[HISS + transition-state theory with r²SCAN prefactors] H_i in a melt-quenched a-InGaZnO4 model, dT/dt = -270 K/ps during the quench, averaged across samples (remark: a learned potential made the glass; the activation energy is too high, to judge by measurements): log10 of the defect diffusivity in cm²/s, charge +1, 100 °C = -19.6